TiN(111) capped by 1 ML O in the next-layer N positions, with one in three O bearing H, reaction Ru(tmm)(CO)3 → Ru(tmm)(CO)2* + CO (Ru(tmm)(CO)3 = tricarbonyl(trimethylenemethane)ruthenium) at a full inhibitor layer of trimethoxy(propyl)silane (bound by Si(nPr)(OMe)3 + H* → SiC5H13O2* + CH4O; 1.8 per nm²), less one molecule per cell,, 1.62 nm² cell
functional: optB88-vdW//r²SCAN+rVV10
remark: not checked against measurements; other bonds change too
reaction energy (from the separated reactants to the adsorbed products): 0.02 eV
reaction energy (from the separated reactants to the separated products): 0.33 eV